α-Al2O3 (space group R-3c), C on Al's site next to Y on Al's site, charge 0, spin 1/2, about C1 symmetry, nucleus: Y with 7 O at 1.98 to 2.98 Å, part of the defect, 3.19 Å from the atom with the most spin by HSE06 (remark: the isotropic part lacks core polarization) -> isotropic hyperfine constant a of yttrium-89 -8.41 MHz, axial component b of the ⁸⁹Y hyperfine tensor (where A∥ = a + 2b) -0.68 MHz
Ru(0001), with a quarter layer of O in hcp hollows (2×2), band of the Ti-Cl stretch of Cl bonded to Ti (one mode per cell) at the reacting site after the step TiCl4 → TiCl3* + Cl*, 1.0 nm² per periodic cell by rev-vdW-DF2 (remark: such values missed their lab check in r2SCAN+rVV10; the product may have lower forms) -> harmonic frequency 426 cm-1
amorphous Ga2O3, O atom (bonded to 3 Ga; 3.19 Å from the defect) at an O vacancy (charge +2; the missing O was bonded to 3 Ga; nearest metals Ga at 1.7 Å, Ga at 2.1 Å, Ga at 2.8 Å, Ga at 3.1 Å and Ga at 3.6 Å) by LAK on r2SCAN geometries (remark: such values missed their lab check; a learned potential made the glass; includes a lasting rearrangement of the glass) -> ¹⁷O QCC (C_Q) 2.61 MHz
(101) surface of α-cristobalite SiO2 with a single-silanol density of 4.9 nm⁻², C atom (in C16H41N4Nb; bonded to 2 H, N and C; C-N 1.50 Å, C-C 1.51 Å) of reacted Nb(NtBu)(NEt2)3 (turned into C16H41N4Nb (with H2 from the slab, on O)), surface coverage 0.61 nm⁻² by PBEsol ΔSCF on r2SCAN+rVV10 geometries (remark: not checked against measurements; other products may be lower) -> core-level C 1s binding-energy shift (relative to C bonded to 2 H, N and C in gaseous Nb(NtBu)(NEt2)3, a mean over 6 such atoms) -0.03 eV
MgZn7Se8 (space group F-43m), P_Zn defect, ordered alloy, 24g site, 4 Se nearest neighbours at a mean 2.46 Å, under the growth conditions most favourable to the defect, Δμ_P = 0 eV, Δμ_Zn = -1.35 eV by r2SCAN with HSE06 band edges (remark: not checked against measurements) -> energy of formation for net charge +2 with the electron chemical potential at the VBM 0.61 eV, energy of formation for net charge +1 with the electron chemical potential at the VBM 0.99 eV, energy of formation for net charge 0 with the electron chemical potential at the VBM 2.59 eV, energy of formation for net charge -1 with the electron chemical potential at the VBM 4.62 eV, ΔHf (EF = E_VBM + Eg/2) 2.24 eV
a single Ag adatom on monolayer 1T-HfSe2 by transition-state theory on PBEsol with r2SCAN+rVV10's prefactor (remark: the same calculation in r2SCAN+rVV10 missed its lab check on barriers) -> Γ_hop per path in the easiest direction at 25 °C 7.7e+07 s⁻¹, Γ_hop per path in the easiest direction at 100 °C 5.7e+08 s⁻¹, Γ_hop per path in the easiest direction at 250 °C 5.6e+09 s⁻¹, Γ_hop per path in the easiest direction at 400 °C 2e+10 s⁻¹
fully strained Al0.25Ga0.75N on (0001) GaN, Ga atom (bonded to 3 N at 1.86 to 1.87 Å; 2.4 Å from the defect's centre; 6.0 Å into the GaN from the interface at the Ga face (0001) of GaN) at an N vacancy (charge +3; 6.2 Å into the GaN from the interface at the N face (000-1) of GaN) in a stack by PBEsol ΔSCF on HSE06 geometries (remark: atoms' shifts narrowly missed their lab check; one small model of the interface; the alloy is an ordered stand-in; a final state kept from drawing electrons into an empty level) -> Ga 2p XPS chemical shift relative to the average binding energy inside defect-free GaN 1.70 eV, Ga 2p ΔBE (initial-state part, ref. mean BE inside GaN without the defect) 1.94 eV, Ga 2p core-level shift due to final-state screening, measured from the interior average of the GaN with the defect absent -0.24 eV
Mo(C6H6)* → Mo* + C6H6* on the Mo(321) surface by harmonic transition-state theory on r2SCAN+rVV10//rev-vdW-DF2 (remark: the same calculation in rev-vdW-DF2 missed its lab check on barriers) -> log₁₀(k_−1/s⁻¹), reverse step, per site with θ = 1 for each reacting adsorbate, T = 300 °C 9.6
otherwise clean AlN(11-20), reaction Cl* + H* → HCl(g) (recombinative desorption) at two bonded surface atoms (Al-Cl and N-H), A_cell = 1.07 nm² by r2SCAN+rVV10 -> ZPE correction to the reaction energy, to the separated products -0.14 eV
surface dissociation step CH3CCHC* + * → CH2CCHC* + H* on Al/Ru-terminated RuAl(110) by r2SCAN+rVV10//rev-vdW-DF2 (remark: not checked against measurements; the slab's lower magnetic state isn't used) -> reaction energy at infinite separation of the adsorbed species -0.25 eV
gas-phase reaction GeCl2(NH2)2 + NH3 → GeCl(NH2)3 + HCl by ωB97M-V//ωB97X-D3(BJ) -> Eckart tunneling correction factor for the highest transition state at 100 °C 1, Eckart tunneling correction factor for the highest transition state at 200 °C 1, Eckart tunneling correction factor for the highest transition state at 300 °C 1, Eckart tunneling correction factor for the highest transition state at 400 °C 1
aqueous-phase Si–O bond breaking in the Si(OH)3-OB(OH)2 borosilicate-glass cluster model by anionic HF2⁻ with NH4⁺, microsolvated by 3 additional H2O, c(preassociated etchant) = 1 mol/L, associative path by LC-ωPBE-D3(BJ)/SMD//B3LYP-D4 (remark: this method missed its lab check) -> G_rel of the product complex (25 °C, reference: infinitely separated reactants) 10.4 kJ mol⁻¹
gas-phase insertion NbH3Cp2 + SiF2 → NbH2(SiHF2)Cp2 by ωB97X-D3(BJ) -> r(Nb···H) in the product (cleaved bond) 3.45 Å, Mayer bond order between the formerly bonded Nb and H atoms in the product 0.00, product Nb-Si bond length (bond formed by the reaction) 2.50 Å, Mayer's bond order for the new niobium-silicon bond in the reaction product 0.90, product Si-H bond length (bond formed by the reaction) 1.49 Å, Mayer's bond order for the new silicon-hydrogen bond in the reaction product 0.93
layered hexagonal polymorph of Al0.75Sc0.25N (kept unbuckled) containing 4.17% calcium in its cation sublattice and 4.17% oxygen in its anion sublattice, fully relaxed, single Al34Sc12Ca2N46O2 SQS by HSE06 on r2SCAN+rVV10 geometries (remark: this method missed its lab check) -> calculated energy gap (counting any defect levels) 3.14 eV
amorphous indium gallium zinc oxide with an atomic ratio of In:Ga:Zn = 2:3:1, O atom (bonded to 3 Ga; 1.94 Å from the defect) at interstitial H (charge +1; as a hydroxyl; nearest metals Ga at 2.4 Å, Ga at 2.6 Å, In at 2.7 Å, Ga at 2.8 Å and Ga at 3.0 Å) by HSE06 on r2SCAN geometries (remark: such values missed their lab check; a learned potential made the glass) -> ¹⁷O QCC (C_Q) 4.80 MHz
amorphous In-Zn mixed oxide with a molar In-to-Zn ratio of 1:2, O atom (neighbours Zn at 1.98 Å (which has 4 O), Zn at 2.03 Å (4 O), In at 2.20 Å (5 O), In at 2.24 Å (6 O)), quenched, defect-free, sample ID 6, 1 eV broadening applied, energy calibrant: measured ZnO peak by r2SCAN with half a core hole (remark: not checked against measurements; a learned potential made the glass) -> X-ray absorption cross-section σ at O K-edge peak 1 of 4 1.18 Mb, X-ray absorption cross-section σ at the 2nd of 4 O K-edge peaks 0.98 Mb, maximum cross-section of the 3rd of 4 peaks in the O K-edge absorption spectrum 0.67 Mb, oxygen K-edge X-ray absorption cross section at peak 4 of 4 0.43 Mb
first transition state in the aqueous cleavage of the Si-Si bond of SiH3-SiH3 (a cluster model of silicon) by HF2⁻, 1 further explicit water, etchant at 1 mol/L, associative path; at this point: Si-F forms by B3LYP-D4/C-PCM (remark: the vibrations don't confirm a saddle) -> length of the Si–Si bond to the leaving group 2.345 Å, forming Si–F bond distance 2.034 Å, angle between the forming bond and the leaving-group bond 88 deg
gas-phase ligand exchange Ta((CH3)3CN)(N(CH3)2)3 + SiH2Cl2 → TaH((CH3)3CN)(N(CH3)2)2 + SiHCl2N(CH3)2 by PBE0-D3(BJ)//ωB97X-D3(BJ) (remark: not checked against measurements) -> activation enthalpy ΔH‡ at 298 K for the singlet pathway from isolated reactants 20.8 kJ mol⁻¹
Ir(acac) + O → Ir + CH3C(O)2CHC(CH3)O, all species adsorbed, on Ir(100), acac: acetylacetonate by RPBE//rev-vdW-DF2 -> activation energy relative to the separately adsorbed reactants 1.63 eV
bare WC(0001), ending in W, ordered monolayer of the carboxylic acid C5H10O2 (R-COOH → RCOO* + ½ H2, R = butyl) by rev-vdW-DF2 (remark: not checked against measurements; a small difference, which magnifies errors; at one density or more, a carboxylate has bent over, and binds through its carbon too) -> incremental reaction energy per added molecule (3.90 → 4.55 nm⁻², negative if exothermic) -2.5 eV, incremental reaction energy per added molecule (4.55 → 5.47 nm⁻², negative if exothermic) -2.8 eV
adsorbate-free Al (111) facet, surface Al atom (bonded to 9 Al, and to Si of the adsorbate; 0.2 Å above the adsorbate-free surface's top heavy atom) beside reacted SiHCl3 (split into Cl2HSi (on Al) and Cl (on Al)), surface coverage 0.91 nm⁻² by PBEsol ΔSCF on r2SCAN+rVV10 geometries (remark: its lab check passed, but had no case like this; other products may be lower) -> Al 2p3/2 core-level binding energy (CLBE, Fermi-level reference, aligned to one measured peak) 72.60 eV, Al 2p3/2 BE shift from the substrate signal -0.04 eV
MgO (space group Fm-3m), Ga_Mg-H_i associate, charge +1, spin 1/2, about C4v symmetry, nucleus: Mg with 6 O at 1.93 to 2.12 Å, 2.97 Å from the atom with the most spin by HSE06 (remark: this charge is never the stable one; the isotropic part lacks core polarization) -> ²⁵Mg Fermi contact term a_iso -8.77 MHz, b(²⁵Mg) = (A∥ − a)/2 -0.74 MHz
W (space group Im-3m), ordered alloy formed by replacing 1 out of every 16 W atoms with Cr, neutral W15Cr supercell, space group Pm-3m, uniaxial tension along [100], transverse stresses relaxed by r2SCAN (remark: run without spin, though a magnetic state lies lower at the highest stress) -> strain perpendicular to both the pulling direction and [010] at 15% axial extension -4.4 %, strain perpendicular to both the pulling direction and [010] at 17.5% axial extension -5.3 %, strain perpendicular to both the pulling direction and [010] at 20% axial extension -6.4 %
Ga3AlP4 (space group P-43m), Ba_Al defect, alloy with ordered site occupancies by r2SCAN (remark: the spin is unsure) -> no. of unpaired electrons for defect charge 0 1, no. of unpaired electrons for defect charge -1 0.0, local magnetic moment on the Ba atom in charge state 0, within its PAW sphere 0.04 μB